Computed values

compound & case & method & remark & result \\
\hline
a-InGaZnO$_4$ (low density, 4.75 g/cc) & O atom (bonded to 2 Ga and 1 Zn; 2.99 Å from the defect) at an O vacancy (charge 0; the missing O was bonded to 1 In, 2 Ga and 1 Zn; nearest metals Ga at 1.6 Å, In at 2.1 Å, Ga at 2.2 Å, Zn at 2.5 Å and Ga at 2.9 Å) & LAK on r2SCAN geometries & such values missed their lab check; a learned potential made the glass & nuclear quadrupole coupling constant C_Q of ¹⁷O 4.66 MHz \\
CH$_3$O/Co(0001) & A = 0.85 nm² & rev-vdW-DF2 & - & work function at an adsorbate density of 8.2 nm⁻² 2.93 eV; Bader net charge per adsorbed species (mean) at 8.2/nm² -0.59 e; work function at an adsorbate density of 9.4 nm⁻² 2.91 eV; Bader net charge per adsorbed species (mean) at 9.4/nm² -0.59 e; work function at an adsorbate density of 10.6 nm⁻² 3.01 eV; Bader net charge per adsorbed species (mean) at 10.6/nm² -0.58 e \\